Q: What does SevenNet-0 (machine-learned potential) give for RbCsZn2P2 (P-3m1)?
A: The bulk modulus is 31 GPa.

Task: estimate the GGA-PBEsol result for Ca1 Mg5 N4 (C2).
Answer: bulk modulus 106 GPa

Q: What does DFT-LDA give for Li1 Na1 O4 Se1 (I-4) (remark: doubtful: it relaxed to a cell whose proportions differ from the given one's by over 8%)?
A: The bulk modulus is 36 GPa.

Task: estimate the N12 result for B1 Ca1 Li1 N2 (I-4m2).
Answer: bulk modulus 66 GPa